Calculated properties

aqueous conversion of [Y(C2H4NO2)2(H2O)4]⁺ (dodecahedral, singlet, ligand bound by 2 amine N and 2 carboxyl O) to [Y(C2H4NO2)(C2H5NO2)(OH)(H2O)4]⁺ (square antiprismatic, singlet, ligand bound by 1 amine N and 2 carboxyl O, protonated at amine N), balanced by liquid water; ligand, in any protonation state: glycinate by PBE0-D3(BJ)/SMD//B3LYP-D4 with no outer waters (remark: not checked against measurements) → change in standard Gibbs free energy at 25 °C 16.2 kJ mol⁻¹
gaseous GaHEt2, name: diethylhydridogallium by G0W0@ωB97X-D3(BJ)//ωB97X-D3(BJ) (remark: not checked against measurements) → electron binding energy of occupied level 8, numbered downward from the highest with degenerate levels taken together 20.0 eV, electron binding energy of occupied level 9, numbered downward from the highest with degenerate levels taken together 23.8 eV, electron binding energy of occupied level 10, numbered downward from the highest with degenerate levels taken together 25.5 eV
bare Ni(111) surface, surface Ni atom (bonded to H and 9 Ni, and to N of the adsorbate; 0.2 Å above the adsorbate-free surface's top heavy atom) beside the adsorbed product of the step N2H4 → NHNH2* + H* (N2H4 dissociates at a bond to H), coverage = 1.20/nm2 by PBEsol ΔSCF on r2SCAN+rVV10 geometries (remark: the product may have lower forms; about the mean of a spin-split line) → XPS chemical shift of Ni 2p3/2 from the substrate component 0.14 eV
Si$_{3}$Ge (P-4m2) with a substitutional Tl concentration of 7.5×10²⁰/cm³ (6.25% of Ge lattice sites), neutral dopants arranged periodically in an ordered alloy, fixed undoped r2SCAN cell, without spin-orbit interaction by TASK on r2SCAN geometries (remark: the same calculation in HSE06 missed its lab check) → optical m* for p-type carriers 0.326 m_e, unscreened Drude plasma energy 1.79 eV
surface reaction NbCl$_{5}$* → NbCl$_{4}$* + Cl* over Si-terminated NbSi$_{2}$(10$\bar{1}$2) with a preadsorbed Cl density of 7.8 per nm², 1.53 nm² of surface per periodic cell by optB88-vdW//rev-vdW-DF2 (remark: the same calculation in rev-vdW-DF2 missed its lab check on clean surfaces' barriers; the layer has a lower arrangement that the search missed; the saddle has no imaginary mode on a rigid slab; the surface itself rearranges; the layer rearranges into a higher form than its reference, and a lower one may exist; it binds differently on the clean surface) → ΔE$_{TS}$ relative to the clean surface (gas-phase reference for both) 4.17 eV
cubic InAl$_{3}$As$_{4}$ (P$\bar{4}$3m, No. 215), potassium atom occupying an aluminum lattice site (KAl), alloy with an ordered atomic arrangement by HSE06 → minimum K–As interatomic distance in charge state -2 2.94 Å, K off-site displacement, q = -2 0.78 Å
Ge-I, indium–vacancy defect pair (InGe–VGe), total magnetization (μB): 0 for q = -1, 1 for q = -2 by DD-r2SCAN (remark: it has rearranged away from the named sites; the spin is unsure; depends on the cell's size; such values missed their lab check) → photon energy of vertical emission on electron capture at charge -1, if radiative 0.31 eV, vertical photoionization energy for electron emission from charge state -2 0.34 eV, E$_{em}$ for hole capture at q = -2 (vertical, if radiative) 0.36 eV, vertical absorption energy for exciting a valence band electron to the defect at charge -1 0.39 eV
the reaction Pt(C2H5)F5* → PtF5* + C2H5* on Pt(111) by RPBE//rev-vdW-DF2 (remark: this method puts whole depositions too far uphill) → reaction energy E$_{rxn}$, non-interacting separate adsorbates 0.47 eV
cubic CaF$_{2}$, sodium–vacancy defect pair (NaCa–VF), charge state 0 by r2SCAN → mean QTAIM charge q(F) of 3 atoms 2.1 Å from the centre of the defect -0.85 e, mean QTAIM charge q(F) of 3 atoms 3.0 Å from the centre of the defect -0.84 e, mean QTAIM charge q(Ca) of 3 atoms 3.2 Å from the centre of the defect 1.68 e, mean QTAIM charge q(F) of 3 atoms 3.4 Å from the centre of the defect -0.85 e, net Bader charge of one fluorine atom located 3.6 Å from the centre of the defect -0.84 e, mean QTAIM charge q(Ca) of 2 atoms 4.8 Å from the centre of the defect 1.69 e
elementary step CH$_{3}$OH* → CH$_{3}$O* + H* on Ir(211) precovered with 1.6 cyclopentadienyl groups per nm², 1.82 nm² of surface per periodic cell by RPBE//rev-vdW-DF2 (remark: the clean surface's cell may differ in width) → ΔE$_{TS}$ relative to the clean surface (gas-phase reference for both) 0.11 eV
Si$_{0.5}$Ge$_{0.5}$(001)-(2×1) at the Si in-plane lattice parameter (ε = −2.0%), otherwise clean, reaction SiHCl2* → SiHCl* + Cl* (decomposition of an adsorbed fragment; the group's Cl moves to a surface Si atom that is three or more bonds from its site, and its Si atom bonds to a surface Si atom that is two bonds from its site) at the two atoms of one dimer (Si-SiHCl2 and Si-H), cell cross-section 2.36 nm² parallel to the surface by RPBE//r2SCAN+rVV10 (remark: r2SCAN+rVV10 missed its lab check on barriers; a state with two lone dangling bonds may have a lower, spin-polarized form; one random arrangement of the alloy) → activation barrier 0.77 eV, reverse activation energy 1.11 eV
elementary step CH$_{3}$CH$_{2}$OH* → CH$_{3}$CH$_{2}$O* + H* on Rh(111) precovered with 1.9 cyclopentadienyl groups per nm², 1.57 nm² of surface per periodic cell by harmonic transition-state theory on rev-vdW-DF2 (remark: this method missed its lab check on clean surfaces' barriers) → lg(k$_{fwd}$/s⁻¹) at 200 °C 7.8, lg(k$_{fwd}$/s⁻¹) at 300 °C 8.7, lg(k$_{fwd}$/s⁻¹) at 400 °C 9.2, lg(k$_{rev}$/s⁻¹) at 300 °C, site-normalised, unit coverages 6.4
wet-etch step in which HF in water breaks the Al-As bond of the AlAs cluster model Al(OH)$_{2}$(H$_{2}$O)-AsH$_{2}$, with 3 extra explicit water molecules and 1 M etchant, route where the new group first attaches to the metal by r2SCAN-D4/SMD//B3LYP-D4 (remark: this method missed its lab check; includes the metal's uptake of water; the metal may hold too few waters) → Gibbs free energy of the reactant complex relative to the separated reactants at 25 °C -21.7 kJ mol⁻¹, G$_{rel}$ of the 1st TS (Al–F formation with 2-fold H transfer, 25 °C, separated reactants as reference) 7.7 kJ mol⁻¹, free-energy difference at 25 °C (first intermediate, with the bond intact and a non-water entering group attached to the metal, minus separated reactants) -53.7 kJ mol⁻¹, ΔG(TS2, 2 H transfers) vs. separated reactants at 25 °C -13.5 kJ mol⁻¹, ΔG(IM2) relative to isolated reactants (bond unbroken, new metal-bound group other than H₂O, T = 25 °C) -65.7 kJ mol⁻¹, Gibbs free energy of TS3 (Al-As bond cleavage) relative to the separated reactants at 25 °C -63.2 kJ mol⁻¹
monoclinic ZrO2 (P21/c), C on O's site next to Mg on Zr's site, charge +1, spin 1/2, on the O site with 3 Zr at a mean 2.09 Å, about C1 symmetry, nucleus: Zr with 6 O at 2.02 to 2.33 Å and 1 C at 2.36 Å, 2.36 Å from the atom with the most spin by HSE06 (remark: this charge is never the stable one) → C$_{Q}$(⁹¹Zr) 35.4 MHz, quadrupolar asymmetry parameter η$_{Q}$ 0.56, Voronoi spin population of the atom 0.094 electrons, PAW-sphere s spin population of the atom 0.009 electrons, p-orbital spin population in the atom's PAW sphere 0.003 electrons, d contribution to the site's PAW-sphere spin magnetisation 0.066 electrons
gas-phase conversion of Hf(CH$_{3}$O)$_{3}$F to Hf(CH$_{3}$O)$_{2}$F$_{2}$ via protonolysis by HF with release of CH$_{3}$OH by PBE0-D3(BJ)//ωB97X-D3(BJ) (remark: the same calculation in ωB97M-V missed its lab check on transition metals' reaction enthalpies) → molar reaction enthalpy Δ$_{r}$H at T = 298 K -42.4 kJ mol⁻¹
cubic NbC (Fm$\bar{3}$m, No. 225), silver diffusion by exchange with a vacancy, substituting for C, as a complex with a vacant C site by PBEsol on r2SCAN geometries (remark: the same calculation in r2SCAN missed its lab check; the ideal crystal is unstable in this method) → diffusion activation energy at constant vacancy concentration 3.09 eV
hydroxylated β-Ga2O3(010), with 5.8 terminal OH and 5.8 bridging OH per nm², reaction O-H* + O-GaCl2* → (O)2GaCl* + HCl (later ligand exchange; following O-H* + GaCl3 → O-GaCl2* + HCl; the grafted Ga is bonded to one O and two OH of the surface), 1.37 nm² cell by RPBE//r2SCAN+rVV10 (remark: r2SCAN+rVV10 missed its lab check on barriers; a lower path may exist; the saddle may be that of another motion) → activation barrier 1.12 eV, E$_{a}$,rev (from adsorbed products) 0.02 eV, overall kinetic barrier for reaction and desorption (largest cumulative climb between any state and a later one) 1.12 eV
m-HfO$_{2}$, titanium–hydrogen defect pair (Ti$_{Hf}$–H$_{i}$), total magnetization (μB): 1 for q = -2, 2 for q = -3 by HSE06 + one-dimensional multiphonon theory (remark: the pair isn't bound at some charges; such values missed their lab check badly, and real capture can be far faster) → direct MPE electron capture cross section at 300 K (initial charge -2) 9.9e-21 cm², direct MPE electron capture cross section at 150 K (initial charge -2) 1.5e-22 cm², direct MPE electron capture cross section at 450 K (initial charge -2) 9.6e-20 cm², direct multiphonon rate coefficient for electron capture at T = 300 K into the defect with initial charge q = -2 9.3e-14 cm³/s, activation energy of the electron capture cross-section near 300 K, charge state -2 0.16 eV
C (Fd-3m), Ge on C's site next to interstitial C, charge +1, spin 1/2, about C1 symmetry, nucleus: Ge with 4 C at 1.78 to 1.82 Å, part of the defect, 2.38 Å from the atom with the most spin by PBEsol on HSE06 geometries (remark: the isotropic part lacks core polarization) → isotropic ⁷³Ge hyperfine constant -0.23 MHz, ⁷³Ge dipolar hyperfine constant T (A∥ = a$_{iso}$ + 2T) -0.15 MHz
B4 ZnO, osmium atom occupying a zinc lattice site (OsZn), most favourable atomic arrangement for each defect charge by HSEsol (remark: the spin is unsure; not checked against measurements) → relaxation volume of the defect with charge +1, electron chemical potential at the VBM 8.5 Å^3, defect relaxation volume in charge state +1 at E$_{F}$ = E$_{CBM}$ 10.8 Å^3, slope of defect formation energy vs. (001) biaxial tensile strain, charge state +1, Fermi level at VBM -186 meV/%, strain sensitivity of the defect formation energy under [100] uniaxial tensile stress, signed minimum over orientations (q = +1, Fermi level at VBM) -95 meV/%, maximum strain derivative of the defect formation energy over orientations, uniaxial tension along [100], charge state +1, Fermi level at the VBM -29 meV/%
amorphous In-Ga-O with In:Ga = 2:1, O atom (bonded to 1 In and 2 Ga; 3.02 Å from the defect) at an O vacancy holding one H (charge +1; as H on metal; the missing O was bonded to 2 In and 2 Ga; nearest metals Ga at 2.0 Å, In at 2.0 Å, In at 2.2 Å, Ga at 2.5 Å and Ga at 3.7 Å) by HSE06 on r2SCAN geometries (remark: such values missed their lab check; a learned potential made the glass) → ¹⁷O QCC (C_Q) 3.89 MHz
wurtzite GaN (P63mc), As on N's site next to a vacancy of N, net spin 0 μB at charge +1 and 1 μB at charge 0, in a metastable form at charge +1 by HISS (remark: such values missed their lab check) → photon energy of vertical emission on electron capture at charge +1, if radiative 0.12 eV, vertical photoionization energy for electron emission from charge state 0 1.81 eV, E$_{em}$ for hole capture at q = 0 (vertical, if radiative) 2.25 eV, vertical absorption energy for exciting a valence band electron to the defect at charge +1 3.94 eV
aqueous Si–Si bond cleavage in SiH$_{2}$F-SiH$_{3}$ (a cluster model of silicon) by H2O with the assistance of H$_{3}$PO$_{4}$, associative pathway, 3 additional explicit waters, etchant concentration 1 mol/L by ωB97M-V/SMD//B3LYP-D4 (remark: this method missed its lab check; the vibrations don't confirm a saddle) → electronic part (gas phase) of the Gibbs activation barrier at 25 °C 29.2 kJ mol⁻¹, implicit-solvent correction to the activation free energy at 25 °C 24.7 kJ mol⁻¹, zero-point energy contribution to the Gibbs free energy of activation at 25 °C -1.6 kJ mol⁻¹, thermal enthalpy term ΔH‡_therm of the Gibbs energy of activation at 25 °C -0.4 kJ mol⁻¹, contribution of the entropy of activation to ΔG‡ at 25 °C (−TΔS‡) 51.7 kJ mol⁻¹
3C-SiC(001)-2×1 with H on all other surface sites, reaction BH2* → BH* + H* (decomposition of an adsorbed fragment; the group's H moves to a surface Si atom that is bonded to its site) at the two atoms of one dimer (Si-BH2 and bare Si), cell cross-section 1.52 nm² parallel to the surface by HSE06-D3(BJ)//r2SCAN+rVV10 (remark: not checked against measurements; other bonds change too; the surface rearranged as it relaxed) → reaction energy ΔE -0.09 eV
amorphous In-Zn-O with In:Zn = 1:1, Zn atom (bonded to 5 O; 3.46 Å from the defect) at an O vacancy with one H 4.1 Å away (charge -1; as H on metal; the missing O was bonded to 2 In and 2 Zn; the metals nearest to the vacant site are Zn at 1.6 Å, In at 1.8 Å, In at 2.5 Å, In at 3.1 Å and Zn at 3.3 Å) by r2SCAN (remark: such values missed their lab check; a learned potential made the glass; metals trap two of the electrons, and in HSE06 such forms are almost never as stable as charge +1) → ⁶⁷Zn C_Q -15.6 MHz, η$_{Q}$ 0.44
orthorhombic ZrSi$_{2}$ (Cmcm, No. 63), C49-type, c < a < b, uniaxial tensile stress along [010], other stress components zero by PBEsol (remark: not checked against measurements) → engineering tensile strain at peak stress 21.2 %
Ga dangling bond with two As and one O back-bond near the Al$_{2}$O$_{3}$/cation-terminated In$_{0.5}$Ga$_{0.5}$As(001) interface, 0.5 Å into the In0.5Ga0.5As from interface 2, the lower cation-terminated (001) face of In0.5Ga0.5As against Al2O3, total charge 0, reaction: Ga-H → bare Ga + H on a nearby anion by HISS (remark: one path at one site in one model; the products have a lower arrangement; not checked against measurements) → reverse activation energy 0.41 eV, ΔE = E$_{final}$ − E$_{initial}$ 1.03 eV
aqueous cleavage of the Si-O bond of Si(SiH3)3-OH (a cluster model of silicon) by F⁻, associative pathway, 3 additional explicit waters, etchant concentration 1 mol/L by ωB97M-V/C-PCM//B3LYP-D4 (remark: this method missed its lab check; the change with temperature is unreliable; rough, as its top isn't a saddle) → log₁₀(k$_{TST}$/s⁻¹) per bond (80 °C, [etchant] = 1 M) -0.7
AlN(0001) under H coverage, neutral Sb atom on N's site, H on 75% of the outermost-layer atoms, 1.00 nm² cell by r2SCAN+rVV10 (remark: includes a rearrangement of the surface) → change in the cell's outward dipole (with Sb in the second atomic layer, from the slab with Sb in the sixth atomic layer) 0.23 e Å, change in the cell's outward dipole (with Sb in the fourth atomic layer, from the slab with Sb in the sixth atomic layer) -0.03 e Å
decomposition of adsorbed Al(CH3)Cl2 to adsorbed AlCl2 and adsorbed CH3 on the Co(0001) surface by RPBE//rev-vdW-DF2 (remark: a bond is so stretched that an adsorbate may be little more than its pieces; the barrier may be far too high, as the path may not begin at the reactant's lowest pose; no saddle, as the path falls straight to the products) → proposed-path barrier height above the adsorbed initial state 0.36 eV
triclinic Ge$_{4}$SeS$_{3}$ (P$\bar{1}$, No. 2), rhodium atom occupying a germanium lattice site (RhGe), ordered alloy, host site 2i (neighbors: 2 × S, 1 × Se, ⟨d⟩ = 2.48 Å) by r2SCAN+rVV10 (remark: this charge state isn't settled) → rhodium Bader net charge at a total defect charge of -1 0.11 e
gas-phase ligand exchange between HfH$_{2}$I$_{2}$ and AlH$_{3}$ to form HfH$_{3}$I and AlH$_{2}$I by r2SCAN-D4//ωB97X-D3(BJ) (remark: not checked against measurements) → molar reaction enthalpy Δ$_{r}$H at T = 298 K 52.2 kJ mol⁻¹